DFT results

α-cristobalite SiO2(101), θ(F) = 4.9 nm⁻², ligand transfer F* + AlCl3 → Cl* + AlFCl2, which hands Cl to a top Si atom (originally bonded to 3 O and 1 F), 1.63 nm² cell / r²SCAN+rVV10 (remark: not checked against measurements) / E_ads before reaction (negative = bound) -0.71 eV / reaction energy from the separated reactants to the separated products 0.30 eV / reaction energy to the adsorbed products, referenced to the separated reactants, excluding desorption -0.53 eV / energy to desorb the gaseous product 0.83 eV
H-passivated Si(001)-(2×1), reaction SiCl2(g) + H* → SiHCl2* (insertion in a surface bond) at a surface Ge atom next to Ge, 2.36 nm² cell / r²SCAN+rVV10 (remark: not checked against measurements) / E_ads before reaction (negative = bound) -0.63 eV / reaction energy ΔE, separated reactants → product -2.17 eV
bare Ge(100), with buckled dimers (p(2×2)), reaction SiMe3(NMe2) → SiMe3* + NMe2* (dissociative adsorption), 1.28 nm² cell / r²SCAN+rVV10 (remark: not checked against measurements) / E_ads before reaction (negative = bound) -1.45 eV / reaction energy ΔE, separated reactants → product -1.45 eV
H-terminated Si(001)-(2×1) except at the reaction site, reaction GeCl2(g) → GeCl2* (addition to dangling bonds; the Ge atom bridges the two sites) at the two atoms of one dimer (bare Si and bare Si), 2.36 nm² cell / r²SCAN+rVV10 (remark: not checked against measurements; one of the step's bonds has already formed) / E_ads before reaction (negative = bound) -2.32 eV